crystal, case, method, remark, change in the ferromagnetic slab's spin moment on coating [μB per molecule]
pristine Ni(111), "ordered monolayer of the thiol C12H10S (R-SH → RS* + ½ H2, R = biphenyl-4-yl), 4.81 molecules per square nanometre, with 2 in the computational cell", r²SCAN+rVV10 on rev-vdW-DF2 geometries, not checked against measurements; uncertain by about 0.2 μB, -0.4